First-principles data

Within r2SCAN, an O atom (bonded to 4 In; 2.52 Å from the defect) at an O vacancy holding two H (charge 0; as two H on metals; the missing O was bonded to 3 In; nearest metals In at 2.0 Å, In at 2.1 Å, In at 2.3 Å, In at 2.8 Å and In at 3.3 Å) in amorphous In-Zn mixed oxide with a molar In-to-Zn ratio of 5:1 (remark: such values missed their lab check; a learned potential made the glass) is found to have a ¹⁷O quadrupole coupling C_Q (eQV_zz/h) of 1.89 MHz and an electric field gradient asymmetry parameter of 0.37.
Within LAK on r2SCAN geometries, an O atom (bonded to 1 In and 2 Zn; 2.59 Å from the defect) at interstitial H (charge -1; as H on metal; nearest metals In at 1.8 Å, Zn at 2.1 Å, In at 2.8 Å, Ga at 3.1 Å and Zn at 3.3 Å) in a-InGaZnO4 cooled at a rate of 270 × 10¹² K/s (remark: such values missed their lab check; a learned potential made the glass; usually not the lowest form at this charge; includes a lasting rearrangement of the glass) is found to have a ¹⁷O quadrupole coupling C_Q (eQV_zz/h) of 4.59 MHz.